DFT results

[HSE] Cs₃Ag₃As₂ in #166: theoretical band gap Eg = 2.0 eV
[HSE] Mg₄ZnHgAs₄ in #156, -3% uniaxial strain parallel to [0001]: mean strain normal to the load axis = 0.658 %
[r2SCAN+D3(BJ)] TiMoS₄ in #187, under biaxial strain of +2% in the (0001) plane, other dimensions fixed: average nearest-neighbor distance = 2.432 Å, distance from molybdenum to the closest atom in its first coordination shell = 2.435 Å, largest Mo–ligand distance in the first coordination shell = 2.435 Å
[vdW-DF-C09] Ir₂Rh₄Al₃Ga₃ in #47 (remark: doubtful: the average over energy may be far from the value at the Fermi level itself, and can even change the other way): density of states within about 0.4 eV of the Fermi energy = 0.382 states/eV per atom
[SCAN] HfZr₄C₄As in #139 (remark: doubtful: it includes the strain energy of another functional's geometry): ΔEf = -0.9 eV per atom
[GGA-PBEsol] BaSF6 in C2: ΔEf = -2.4 eV per atom
[MS-PBEl] alpha-NbPt₃, (001) in-plane biaxial strain of -1%: density of states within about 0.2 eV of the Fermi energy = 0.612 states/eV per atom
[r²SCAN] Sn₂GeSe₆, 2D slab, biaxial in-plane strain ε = -1%: energy difference ΔE with respect to the unstrained lattice = 2.496 meV per atom, avg. in-plane σ2D (tension > 0) = -0.953 N/m